DFT results

[RPBE//rev-vdW-DF2] dissociation of adsorbed AlH(CH3)2 into adsorbed Al(CH3)2 and H on Al/Sc-terminated Al3Sc(111) with 8.6 preadsorbed Cl atoms per nm², A = 1.16 nm² (remark: the layer rearranges into a higher form than its reference, and a lower one may exist; the saddle has no imaginary mode on a rigid slab; the top lies below the separated reactants or products): transition-state energy relative to the separately adsorbed products = 0.73 eV
[HSE06//r²SCAN+rVV10] initially bare Si0.5Ge0.5(100), with buckled dimers (p(2×2)), after adsorbing 8.2 H per nm², removal of one surface atom as GeH4(g), 1.23 nm² cell (remark: not checked against measurements; a rebuilt layer, which a real surface needn't reach; an upper bound; its electronic state is in doubt; one random arrangement of the alloy): E_rem, lowest value among the sites found, any ligands sourced from the surface = 4.25 eV